Relaxed structures from a DFT study of CHOH adsorbed on Ru(0001) precovered with 2.9 PF3 per nm²

They can include metastable forms and reference structures, such as a clean host or a free molecule. Learned potentials proposed many of the starting structures, and made any amorphous part.

A slab (CF9H2OP3Ru64), relaxed in rev-vdW-DF2 with the first 32 atoms held:
80
Lattice="10.8425 0 0 -5.4212 9.3898 0 0 0 22.5" pbc="T T F"
Ru 0 1.565 6
Ru 2.711 1.565 6
Ru 5.421 1.565 6
Ru 8.132 1.565 6
Ru -1.355 3.912 6
Ru 1.355 3.912 6
Ru 4.066 3.912 6
Ru 6.777 3.912 6
Ru -2.711 6.26 6
Ru 0 6.26 6
Ru 2.711 6.26 6
Ru 5.421 6.26 6
Ru -4.066 8.607 6
Ru -1.355 8.607 6
Ru 1.355 8.607 6
Ru 4.066 8.607 6
Ru 1.355 0.783 8.138
Ru 4.066 0.783 8.138
Ru 6.777 0.783 8.138
Ru 9.487 0.783 8.138
Ru 0 3.13 8.138
Ru 2.711 3.13 8.138
Ru 5.421 3.13 8.138
Ru 8.132 3.13 8.138
Ru -1.355 5.477 8.138
Ru 1.355 5.477 8.138
Ru 4.066 5.477 8.138
Ru 6.777 5.477 8.138
Ru -2.711 7.825 8.138
Ru 0 7.825 8.138
Ru 2.711 7.825 8.138
Ru 5.421 7.825 8.138
Ru -1.341 8.607 10.245
Ru 0.005 1.551 10.264
Ru 2.714 1.566 10.256
Ru 5.426 1.556 10.275
Ru 8.142 1.571 10.271
Ru -1.358 3.909 10.267
Ru 1.369 3.895 10.262
Ru 4.061 3.908 10.26
Ru 6.788 3.912 10.266
Ru -2.705 6.253 10.265
Ru -0.001 6.256 10.256
Ru 2.713 6.256 10.276
Ru 5.431 6.253 10.263
Ru -4.063 8.61 10.266
Ru 1.359 8.592 10.273
Ru 4.071 8.603 10.263
Ru 1.358 0.777 12.325
Ru 4.038 0.805 12.313
Ru 6.793 0.793 12.343
Ru 9.502 0.774 12.322
Ru 2.712 3.11 12.322
Ru 8.131 3.148 12.323
Ru -1.359 5.473 12.321
Ru 1.365 5.453 12.311
Ru 4.066 5.505 12.326
Ru 6.781 5.483 12.326
Ru 5.383 7.817 12.329
Ru -0.001 3.12 12.437
Ru 5.411 3.144 12.444
Ru -2.687 7.832 12.432
Ru 0.015 7.781 12.404
Ru 2.716 7.787 12.407
C 1.375 8.056 13.954
O 6.832 0.041 14.424
P 0.03 3.153 14.638
P 5.315 3.393 14.625
P -2.569 7.83 14.627
H 1.338 7.374 14.822
H 6.04 0.251 14.969
F 4.094 4.131 15.321
F 0.959 2.151 15.442
F 6.463 4.157 15.406
F 0.471 4.473 15.402
F -2.064 6.547 15.41
F -1.632 8.878 15.391
F -1.297 2.887 15.461
F -3.864 8.088 15.499
F 5.284 2.107 15.578

A slab (CF9H2OP3Ru64), relaxed in rev-vdW-DF2 with the first 32 atoms held:
80
Lattice="10.8425 0 0 -5.4212 9.3898 0 0 0 22.5" pbc="T T F"
Ru 0 1.565 6
Ru 2.711 1.565 6
Ru 5.421 1.565 6
Ru 8.132 1.565 6
Ru -1.355 3.912 6
Ru 1.355 3.912 6
Ru 4.066 3.912 6
Ru 6.777 3.912 6
Ru -2.711 6.26 6
Ru 0 6.26 6
Ru 2.711 6.26 6
Ru 5.421 6.26 6
Ru -4.066 8.607 6
Ru -1.355 8.607 6
Ru 1.355 8.607 6
Ru 4.066 8.607 6
Ru 1.355 0.783 8.138
Ru 4.066 0.783 8.138
Ru 6.777 0.783 8.138
Ru 9.487 0.783 8.138
Ru 0 3.13 8.138
Ru 2.711 3.13 8.138
Ru 5.421 3.13 8.138
Ru 8.132 3.13 8.138
Ru -1.355 5.477 8.138
Ru 1.355 5.477 8.138
Ru 4.066 5.477 8.138
Ru 6.777 5.477 8.138
Ru -2.711 7.825 8.138
Ru 0 7.825 8.138
Ru 2.711 7.825 8.138
Ru 5.421 7.825 8.138
Ru -1.341 8.607 10.245
Ru 0.005 1.551 10.264
Ru 2.714 1.566 10.256
Ru 5.426 1.556 10.275
Ru 8.142 1.57 10.271
Ru -1.358 3.909 10.267
Ru 1.369 3.895 10.262
Ru 4.061 3.908 10.26
Ru 6.788 3.911 10.266
Ru -2.705 6.253 10.265
Ru -0.001 6.256 10.256
Ru 2.713 6.256 10.276
Ru 5.431 6.253 10.263
Ru -4.063 8.61 10.266
Ru 1.359 8.592 10.273
Ru 4.071 8.603 10.263
Ru 1.358 0.777 12.325
Ru 4.038 0.805 12.313
Ru 6.793 0.793 12.343
Ru 9.502 0.774 12.322
Ru 2.712 3.109 12.322
Ru 8.131 3.148 12.323
Ru -1.359 5.473 12.321
Ru 1.365 5.453 12.311
Ru 4.066 5.506 12.326
Ru 6.781 5.483 12.326
Ru 5.383 7.817 12.329
Ru -0.001 3.12 12.437
Ru 5.411 3.144 12.445
Ru -2.687 7.832 12.432
Ru 0.016 7.781 12.403
Ru 2.716 7.787 12.407
C 1.375 8.056 13.954
O 6.833 0.041 14.424
P 0.028 3.155 14.637
P 5.312 3.398 14.625
P -2.558 7.826 14.627
H 1.339 7.374 14.822
H 6.04 0.253 14.967
F 4.076 4.113 15.319
F 0.893 2.101 15.445
F 6.444 4.19 15.402
F 0.545 4.448 15.4
F -2.034 6.546 15.404
F -1.628 8.883 15.389
F -1.315 2.971 15.458
F -3.851 8.066 15.505
F 5.31 2.116 15.583

A slab (CF9H2OP3Ru64), relaxed in rev-vdW-DF2 with the first 32 atoms held:
80
Lattice="10.8425 0 0 -5.4212 9.3898 0 0 0 22.5" pbc="T T F"
Ru 0 1.565 6
Ru 2.711 1.565 6
Ru 5.421 1.565 6
Ru 8.132 1.565 6
Ru -1.355 3.912 6
Ru 1.355 3.912 6
Ru 4.066 3.912 6
Ru 6.777 3.912 6
Ru -2.711 6.26 6
Ru 0 6.26 6
Ru 2.711 6.26 6
Ru 5.421 6.26 6
Ru -4.066 8.607 6
Ru -1.355 8.607 6
Ru 1.355 8.607 6
Ru 4.066 8.607 6
Ru 1.355 0.783 8.138
Ru 4.066 0.783 8.138
Ru 6.777 0.783 8.138
Ru 9.487 0.783 8.138
Ru 0 3.13 8.138
Ru 2.711 3.13 8.138
Ru 5.421 3.13 8.138
Ru 8.132 3.13 8.138
Ru -1.355 5.477 8.138
Ru 1.355 5.477 8.138
Ru 4.066 5.477 8.138
Ru 6.777 5.477 8.138
Ru -2.711 7.825 8.138
Ru 0 7.825 8.138
Ru 2.711 7.825 8.138
Ru 5.421 7.825 8.138
Ru 5.413 1.568 10.25
Ru 0.012 1.548 10.265
Ru 2.717 1.554 10.268
Ru 8.147 1.559 10.261
Ru -1.35 3.911 10.283
Ru 1.343 3.919 10.255
Ru 4.077 3.909 10.268
Ru 6.782 3.902 10.285
Ru -2.711 6.259 10.268
Ru 0.012 6.259 10.271
Ru 2.716 6.259 10.278
Ru 5.428 6.251 10.259
Ru -4.066 8.612 10.258
Ru -1.343 8.601 10.27
Ru 1.366 8.592 10.258
Ru 4.066 8.614 10.251
Ru 4.064 0.744 12.32
Ru 1.356 0.777 12.321
Ru 9.506 0.802 12.321
Ru -0.01 3.079 12.32
Ru 5.422 3.141 12.325
Ru 8.151 3.136 12.345
Ru 4.06 5.47 12.322
Ru 6.775 5.455 12.345
Ru 2.737 7.823 12.318
Ru -2.717 7.858 12.317
Ru 6.775 0.777 12.443
Ru 2.701 3.133 12.434
Ru -1.385 5.463 12.421
Ru 1.395 5.47 12.399
Ru 5.419 7.824 12.437
Ru -0.011 7.869 12.393
H -2.711 4.702 13.486
C -0.023 6.283 13.654
P 6.829 0.722 14.632
P 2.632 3.009 14.635
P 5.46 7.815 14.637
O -0.001 6.277 14.988
H 0.614 6.964 15.331
F 2.639 1.595 15.352
F 7.854 1.607 15.448
F 1.409 3.614 15.434
F 4.59 6.765 15.444
F -4.017 7.569 15.401
F 1.734 8.732 15.398
F 5.013 9.099 15.449
F 5.545 1.076 15.49
F 3.78 3.678 15.494

A slab (CF9H2OP3Ru64), relaxed in rev-vdW-DF2 with the first 32 atoms held:
80
Lattice="10.8425 0 0 -5.4212 9.3898 0 0 0 22.5" pbc="T T F"
Ru 0 1.565 6
Ru 2.711 1.565 6
Ru 5.421 1.565 6
Ru 8.132 1.565 6
Ru -1.355 3.912 6
Ru 1.355 3.912 6
Ru 4.066 3.912 6
Ru 6.777 3.912 6
Ru -2.711 6.26 6
Ru 0 6.26 6
Ru 2.711 6.26 6
Ru 5.421 6.26 6
Ru -4.066 8.607 6
Ru -1.355 8.607 6
Ru 1.355 8.607 6
Ru 4.066 8.607 6
Ru 1.355 0.783 8.138
Ru 4.066 0.783 8.138
Ru 6.777 0.783 8.138
Ru 9.487 0.783 8.138
Ru 0 3.13 8.138
Ru 2.711 3.13 8.138
Ru 5.421 3.13 8.138
Ru 8.132 3.13 8.138
Ru -1.355 5.477 8.138
Ru 1.355 5.477 8.138
Ru 4.066 5.477 8.138
Ru 6.777 5.477 8.138
Ru -2.711 7.825 8.138
Ru 0 7.825 8.138
Ru 2.711 7.825 8.138
Ru 5.421 7.825 8.138
Ru 1.37 8.607 10.245
Ru 0.01 1.57 10.271
Ru 2.715 1.551 10.264
Ru 5.425 1.566 10.256
Ru 8.136 1.556 10.275
Ru -1.343 3.912 10.266
Ru 1.353 3.909 10.267
Ru 4.08 3.895 10.262
Ru 6.772 3.908 10.26
Ru -2.7 6.253 10.262
Ru 0.006 6.253 10.264
Ru 2.71 6.256 10.256
Ru 5.423 6.256 10.276
Ru -4.061 8.603 10.263
Ru -1.353 8.61 10.266
Ru 4.069 8.592 10.273
Ru 1.37 0.774 12.322
Ru 4.069 0.777 12.325
Ru 6.749 0.805 12.313
Ru 9.504 0.793 12.343
Ru -0.001 3.148 12.323
Ru 5.422 3.11 12.322
Ru -1.351 5.483 12.326
Ru 1.352 5.474 12.321
Ru 4.075 5.453 12.311
Ru 6.776 5.505 12.326
Ru -2.748 7.817 12.329
Ru 2.71 3.119 12.437
Ru 8.122 3.144 12.444
Ru 0.024 7.831 12.432
Ru 2.726 7.781 12.404
Ru 5.427 7.787 12.407
C 4.086 8.057 13.954
O 9.546 0.043 14.424
P 2.734 3.151 14.637
P 8.025 3.395 14.624
P 0.144 7.825 14.626
H 4.05 7.375 14.822
H 8.755 0.253 14.971
F 6.799 4.127 15.32
F 3.632 2.122 15.443
F -1.674 4.168 15.404
F 3.209 4.457 15.405
F 0.656 6.541 15.405
F 1.078 8.875 15.391
F 1.398 2.922 15.455
F -1.151 8.074 15.5
F 8.003 2.11 15.58
